DFT results

formula, system, theory, remark, thermochemical threshold at 0 K [eV]
IF₆ + F⁺ + 2e⁻ channel in the electron ionization of gas-phase IF₇, -, r²SCAN-D4//ωB97X-D3(BJ), not checked against measurements, 18.94
gas-phase DEA process e⁻ + Pd(PF₃) → Pd + PF₃⁻, -, CCSD(T)//ωB97X-D3(BJ), not checked against measurements, 2.51
electron-attachment-induced dissociation of gaseous TaCl into Ta⁻ and a neutral chlorine atom, -, PBE0-D3(BJ)//ωB97X-D3(BJ), "not checked against measurements; includes a large, rough spin-orbit shift; a ground state's spin is unsure; an atom's spin-orbit lowering may be too small", 4.19
gas-phase dissociative ionization e⁻ + W(NtBu)(NMe2) → W(NMe2) + NtBu⁺ (rearranged) + 2 e⁻, -, B2GP-PLYP-D3(BJ)//ωB97X-D3(BJ), not checked against measurements; a ground state's spin is unsure, 11.57
gas-phase dissociative electron attachment e⁻ + C3H6 → allyl + H⁻, "parent molecule: propene, allyl: allyl radical", r²SCAN-D4//ωB97X-D3(BJ), not checked against measurements, 2.74
the gas-phase dissociative electron attachment e⁻ + Hf(OMe)4(AsH3) → Hf(OMe)3(AsH3) + OCH3⁻, -, B2GP-PLYP-D3(BJ)//ωB97X-D3(BJ), not checked against measurements, 3.63
Cl-loss channel forming GeF⁻ in DEA to gaseous GeFCl, -, PBE0-D3(BJ)//ωB97X-D3(BJ), not checked against measurements, 3.18
gas-phase ion-pair formation e⁻ + Mo(CO)(CNMe) → Mo(CO)⁺ + CNMe⁻ (as loosely held pieces) + e⁻, CNMe: methyl isocyanide, ωB97M-V//ωB97X-D3(BJ), not checked against measurements; a ground state's spin is unsure, 7.92
the gas-phase ion-pair formation e⁻ + MoO2EtCl → MoO2Et⁺ + Cl⁻ + e⁻, -, ωB97M-V//ωB97X-D3(BJ), not checked against measurements, 8.90
gas-phase dissociative electron attachment e⁻ + BMe2(O2CH) → BMe(O2CH)⁻ + CH3, -, CCSD(T)//ωB97X-D3(BJ), not checked against measurements, 2.69
gas-phase reaction e + CF₃CH₂I → CH₂I⁺ + CF₃ + 2e, "parent molecule: 1,1,1-trifluoro-2-iodoethane", r²SCAN-D4//ωB97X-D3(BJ), -, 12.27
Cl-loss channel forming CFBr⁻ in DEA to gaseous CFClBr, -, r²SCAN-D4//ωB97X-D3(BJ), not checked against measurements, 1.34
reaction Mg(SH)₂(g) + e⁻ → Mg(SH)⁺(g) + SH⁻(g) + e⁻, -, B2GP-PLYP-D3(BJ)//ωB97X-D3(BJ), not checked against measurements, 8.59
gas-phase reaction e + P(SiH₃)₃ → SiH₃⁺ + P(SiH₃)₂ + 2e, -, ωB97M-V//ωB97X-D3(BJ), not checked against measurements, 11.16
dissociative ionization of gas-phase RhBr(CO)₃ by electron impact to give Rh(CO)₃⁺ + Br + 2e⁻, -, PBE0-D3(BJ)//ωB97X-D3(BJ), not checked against measurements, 10.70
"dissociative electron ionization of gaseous InH₃(OH₂) to InH₃⁺ (as an ion–neutral complex), H₂O and 2 electrons", -, r²SCAN-D4//ωB97X-D3(BJ), not checked against measurements, 9.96
gas-phase ion-pair formation e⁻ + Ta(NtBu)(NEt2) → Ta(NEt2)⁻ + NtBu⁺ (rearranged) + e⁻, -, ωB97M-V//ωB97X-D3(BJ), not checked against measurements, 11.65
the gas-phase dissociative electron attachment e⁻ + GaCl2(NMe2) → GaCl(NMe2)⁻ + Cl, -, r²SCAN-D4//ωB97X-D3(BJ), not checked against measurements, 2.03
gas-phase dissociative electron attachment e⁻ + tBuOH → tBu⁻ + OH, parent molecule: tert-butanol, ωB97M-V//ωB97X-D3(BJ), not checked against measurements, 4.17
dissociative electron attachment to gas-phase SiCl(NH₂)₂ forming NH₂⁻ and SiCl(NH₂), -, r²SCAN-D4//ωB97X-D3(BJ), not checked against measurements, 2.09
electron-induced heterolytic cleavage of gas-phase LiF into the Li cation and the F anion, -, B2GP-PLYP-D3(BJ)//ωB97X-D3(BJ), not checked against measurements, 7.93
MoH₂ + Cl⁺ + 2e⁻ channel in the electron ionization of gas-phase MoH₂Cl, -, r²SCAN-D4//ωB97X-D3(BJ), not checked against measurements, 17.04
gas-phase DEA reaction e⁻ + CoS → Co + S⁻, -, r²SCAN-D4//ωB97X-D3(BJ), not checked against measurements, 1.82
the gas-phase ion-pair formation e⁻ + Co(CO)2(NO) → Co(CO)(NO)⁻ + CO⁺ + e⁻, -, CCSD(T)//ωB97X-D3(BJ), not checked against measurements; some of this molecule's thresholds have a large triples correction, 14.08